DFT results

Cl transfer to the surface (SiCl4* → SiCl3* + Cl*) on the Si-terminated (112) slab of tetragonal MoSi2 with a preadsorbed I layer of 5.6 atoms nm⁻², surface cell area 1.24 nm² by rev-vdW-DF2 (remark: the barrier may be too high, as the path starts above the reactants' lowest state; the surface itself rearranges; the layer rearranges into a higher form than its reference, and a lower one may exist; the search may have missed a lower arrangement of the layer) -> Cl-Si bond length in the transition state (breaking bond) 2.35 Å, ν_imag of the transition state (magnitude, slab frozen) 64 1/cm, net charge on the adsorbate at the saddle point (Bader partitioning) -0.55 e, zero-point energy correction to the forward activation energy -0.03 eV